* antipolar orthorhombic (Pbca) ZrO2 with Mg on 3.12% of the cation sites and compensating vacancies on 1.56% of the O sites, stress-free, one quasi-random Zr31MgO63 cell: r2SCAN+rVV10 (remark: not checked against measurements) total energy difference with respect to the polar Pca2_1 polymorph -10.5 meV per formula unit
* monoclinic (P21/c) HfO2 with Zr on 75% of the cation sites, with the dopants filling adjacent cation planes in turn, normal to the polar phase's b axis, stress-free, Zr24Hf8O64 cell: HSE06 on r2SCAN+rVV10 geometries (remark: not checked against measurements) total energy difference with respect to the polar Pca2_1 polymorph -63.8 meV per formula unit